Computed values

[HSE03] ZrTi3VN5 (space group I4mm), (110) surface, 6.5 Å film: calculated bandgap = 0.00 eV
[PBE0@PBE] tantalum pentoxide (space group Cmmm, no. 65): calculated bandgap = 4.65 eV [expt.: Ta2O5 (orthorhombic): band gap 4.1 eV]
[HSE06 hybrid DFT] anatase titanium dioxide (space group I4₁/amd, no. 141): calculated bandgap = 3.51 eV [expt.: band gap 3.2 eV (anatase, bulk value)]
[HSE06@PBE] Li₂AgSb (lithium silver antimonide) (space group Cmcm, no. 63), (100) face, 8.1 Å thick film: calculated bandgap = 0.76 eV